First-principles data

At the HISS level, N_O in amorphous In-Ga-Zn-O (In:Ga:Zn = 1:4:1) (O site, pre-defect bonds to Ga of 1.80/1.81/2.03 Å, E_F = E_C, vs. ½N2 and ½O2) (remark: a learned potential made the glass; not checked against measurements, and a related check on crystals missed; one site in one model; includes a lasting rearrangement of the glass) shows a formation energy at charge +1 of 5.80 eV.
At the HISS level, interstitial H near the a-Al2O3/a-InGaZn4O7 interface (6.9 Å inside a-InGaZn4O7 from interface 2, coordinated by 1 O (q = +1) or by 1 In and 1 Zn (q = -1), E_F = E_V of a-InGaZn4O7, H2 molecule reference) (remark: one site in one model; not checked against measurements) shows a formation energy of the defect with charge q = -1 of 3.34 eV.
According to r²SCAN+rVV10//rev-vdW-DF2, TiHCl3 adsorbed on the Al-terminated Al3Ti(110) surface (remark: the same calculation in rev-vdW-DF2 missed its lab check) has a formation energy, ΔE_form, using solid Ti, HCl gas and H2 gas as references of -6.21 eV.
According to HSE06, O-vacancy defect near the interface of an amorphous SiO2 film on amorphous InGaZnO4 (in a-InGaZnO4 4.3 Å from interface 2, at a site bound to 4 Zn, Fermi energy at the a-InGaZnO4 valence-band edge, against the isolated O2 molecule) (remark: one site in one model; includes a wider rearrangement of the stack; not checked against measurements) has a formation energy of the defect with charge q = 0 of 3.70 eV.
According to rev-vdW-DF2, cyclo[CCCH(O)CHCHCH]* on Ru(10-11) (remark: this method missed its lab check) has a reaction energy to form it from the gases H2O, CH4 and H2 of 5.49 eV.
According to HSE06, N_O in amorphous In-Ga-Zn-O (In:Ga:Zn = 2:3:1) (for E_F at the conduction band minimum and ½N2 and ½O2 reservoirs, at the oxygen site formerly bound to gallium at 1.86 and 2.06 Å and indium at 2.20 and 2.23 Å) (remark: a learned potential made the glass; not checked against measurements, and a related check on crystals missed; one site in one model) has a formation energy at charge +1 of 5.73 eV and a formation energy at charge -1 of 3.34 eV.
At the HSE06 level, missing oxygen atom in amorphous In-Ga-Zn oxide with In, Ga and Zn in the atomic ratio 4:1:1 (mean over 4 sites with 4 In around the O site, Fermi level at the conduction band minimum, against ½O2) (remark: a learned potential made the glass; not checked against measurements) shows a formation energy at charge +2 of 2.74 eV.
According to RPBE//rev-vdW-DF2, AlH3Br adsorbed on Al-terminated γ-TiAl(110) (remark: the same calculation in rev-vdW-DF2 missed its lab check; a bond is so stretched that an adsorbate may be little more than its pieces; some starts fell apart, so it may be short-lived) has a formation energy, ΔE_form, using solid Al, HBr gas and H2 gas as references of -2.01 eV.